First-principles data

Crystal & Symmetry & System & Functional & Remark & Bulk elastic modulus [GPa] & measured \\
\hline
cubic CoHfSi & F-43m, cubic & - & PBEsol & - & 166 & - \\
monoclinic AlGaCu$_{2}$O$_{4}$ & C2/m, monoclinic & - & SevenNet-l3i5 (machine-learned potential) & - & 159 & - \\
cubic HfPbO$_{3}$ & Pm-3m, cubic & Pmmm initial structure & PBE & - & 166 & HfPbO3 (orthorhombic perovskite, Pbam): bulk modulus 142 GPa \\
cubic RuFe & Pm-3m, cubic & - & revPBE & - & 194 & - \\
hexagonal Nb$_{3}$Cr$_{2}$N$_{5}$ & P-6m2, hexagonal & - & PET-OMat-S (machine-learned potential) & - & 262 & - \\
wurtzite InN & P6$_{3}$mc, hexagonal & - & LDA & - & 146 & bulk modulus 144 GPa (wurtzite, X-ray diffraction) \\
trigonal NbSiC$_{2}$ & P3m1, trigonal & - & PET-OMAD-S (machine-learned potential) & - & 196 & - \\
orthorhombic TaNbSi$_{4}$ & Amm2, orthorhombic & - & SevenNet-l3i5 (machine-learned potential) & - & 173 & - \\
hexagonal Laves phase Mg$_{2}$Ca & - & - & PBEsol & - & 31 & bulk modulus 28.9 GPa \\
tetragonal Au$_{5}$Ag$_{3}$ & I4/mmm, tetragonal & - & SevenNet-l3i5 (machine-learned potential) & - & 120 & - \\
SnSiO4 & I41md & - & MACE-MPA-0+D3(BJ) (machine-learned potential) & - & 219 & - \\
orthorhombic Zr$_{3}$GeO$_{8}$ & Cmmm, orthorhombic & lattice parameters set to Sn$_{3}$GeO$_{8}$ values & PBE & - & 225 & - \\
trigonal Cd$_{2}$HgS$_{2}$Se & P3m1, trigonal & - & MACE-MPA-0 (machine-learned potential) & - & 46 & - \\
YScPb & I4/mmm & - & PBE & - & 60 & - \\
TaNbN2 & P-6m2 & - & PET-MAD-S 1.6 (machine-learned potential) & - & 282 & - \\
Al3NAs2 & I-4m2 & - & PBE & - & 89 & - \\
zuktamrurite (FeP$_{2}$) & - & - & PBEsol & - & 201 & - \\
cubic Fe & Fm-3m, cubic & - & MEAM (force field) & - & 172 & Fe (bcc, Im-3m): bulk modulus 168.3 GPa \\
TaRe2 & I4/mmm & - & PBEsol & - & 331 & - \\
CaMoTe2Cl & I-4m2 & - & PET-OMat-S (machine-learned potential) & doubtful: it relaxed to a cell whose proportions differ from the given one's by over 8% & 28 & - \\
rock-salt ScAs & - & - & MACE-MPA-0 (machine-learned potential) & - & 83 & - \\
orthorhombic PtWSi & Pnma, orthorhombic & - & PET-OMAD-S (machine-learned potential) & - & 249 & - \\
β-tin Si & - & - & GFN1-xTB (tight binding) & - & 120 & Si (Fd-3m): bulk modulus 100 GPa (single crystal, 298 K, from single-crystal elastic constants) \\
tetragonal TaScBa$_{2}$O$_{6}$ & P4/mmm, tetragonal & - & SevenNet-l3i5 (machine-learned potential) & - & 141 & - \\
YInN2 & P3m1 & - & PBEsol & - & 172 & - \\
CdPt3 & Pm-3m & - & MACE-MPA-0 (machine-learned potential) & - & 171 & - \\
trigonal GaInNAs & P3m1, trigonal & - & PET-MAD-S 1.6+D3(BJ) (machine-learned potential) & - & 93 & - \\
V2HfSi & Fm-3m & - & PET-OMat-S (machine-learned potential) & - & 143 & - \\
TaW2MoN4 & P3m1 & - & PET-OMAD-S (machine-learned potential) & - & 266 & - \\
cubic HfOS & P2$_{1}$3, cubic & - & PBE & - & 143 & - \\
Ba2VNbO6 & P4/mmm & - & MACE-MPA-0 (machine-learned potential) & - & 140 & - \\
cubic perovskite SrNbO3 & Pm-3m & - & PBE & - & 174 & - \\